Calculated properties

Crystal; Symmetry; System; Method; Remark; Result
PbGeN6Br2; Pm; -; r2SCAN; doubtful: the cell and its end members may not have kept one structure; formation energy referenced to the P21/m phases of PbN3Br and GeN3Br 17.18 meV/atom
ZnCd5S6; Pm, no. 6; Cd(i)^{×}, 24-atom host supercell, chemical potentials taken from the elemental phases; vdW-DF3-opt2; doubtful: it includes the strain energy of another functional's geometry; ΔEf 2.6 eV
NiO2F; C222_1, no. 20; -; HSE06; doubtful: a missing or small moment may come from starting with too little spin, or none; theoretical E_gap 0.0 eV
Ba6O5F; C2/m, no. 12; -; r2SCAN; -; E_f -2.8 eV/atom
Li2TeCl6; P-31m, no. 162; 2D sheet, 3 layers thick; r2SCAN+D3(BJ); -; electron band mass 1.04 m0
Ni2TaTe3; -; 2D sheet; WC; -; work function 4.5 eV
CuWTi; P4/nmm, no. 129; (100)-oriented surface, 4.7 Å slab; r2SCAN; -; electronic density of states near the Fermi level (within about 0.2 eV) 0.883 states/eV per atom
SrCa3Y2O6; Cm; -; MACE-MPA-0 (machine-learned potential); -; "G_Hill 61.35 GPa; Hill-averaged Young's modulus 151.6 GPa; highest phonon frequency at q = 0 for the cell used in the calculation 364.9 cm-1; formation energy referenced to the P-3m1 phases of Ca2YO3 and Sr2YO3 6.449 meV/atom; Hill-averaged Poisson ratio 0.235; vL (polycrystal) 6.340 km s⁻¹"